First-principles data

r2SCAN meta-GGA gives the (110) surface of Mg2Rh3In (P4/mmm) (4.4 Å film) a surface energy of 1.60 J/m2. DFT (PBEsol) gives a (010)-oriented monoclinic FeMnSc2CGe2 surface (No. 8) (9.2 Å film) a surface energy of 2.24 J/m2. r2SCAN meta-GGA predicts that a (010)-oriented orthorhombic RhZrGe surface (No. 62) (4.0 Å film) has a surface energy of 2.00 J/m2. DFT-LDA gives a (110)-oriented tetragonal Sn2Pb3S4Se surface (No. 107) (11.7 Å film) (remark: doubtful: it includes the strain energy of another functional's geometry) a surface energy of 0.28 J/m2.